DFT results

Task: estimate the r²SCAN+D3(BJ)-ATM result for monoclinic NbVO₅ (P2₁/m).
Answer: energy of mixing ΔE_mix (reference states: V₂O₅ and Nb₂O₅, both in space group P21/m) 36.43 meV per atom